Simulation summary

SnCd4STe4 (R3m, no. 160) | rev-vdW-DF2 | E_form -0.34 eV per atom
ordered HfS0.5Se1.5 (P3m1, no. 156), +2% biaxial strain in the (0001) plane, other dimensions held | r2SCAN+rVV10 (remark: without LO-TO splitting) | highest-frequency Γ mode without LO–TO splitting 293 cm-1
S (P3_121, no. 152) | r2SCAN+SOC | calculated E_gap 2.80 eV [observed: S (Fddd): band gap 2.5 eV]
Cr2In (I4/mmm, no. 139) | PBEsol | θD from the mean sound velocity 443.0 K
Ag2PbAsI (P3m1, no. 156), -0.75% biaxial strain in the (0001) plane | PBEsol (remark: without LO-TO splitting) | highest-frequency Γ mode without LO–TO splitting 193 cm-1
L10 NiCu, -1.6% biaxial strain in the (001) plane | PBEsol | average electron speed at the Fermi level 3.086 10⁵ m/s | strain energy Es 3.620 meV atom⁻¹ | mean in-plane normal stress in the tension-positive convention -3.562 GPa
ordered Zr0.5Ti0.5Si (Pmc2_1, no. 26), +1% uniaxial strain along [100] | CHGNet 0.3.0 (machine-learned potential) | volume 16.6 Å³ per atom
Sn2HfSiO8 (Cmm2, no. 35) | SevenNet-0 (machine-learned potential) | E_form -2.32 eV per atom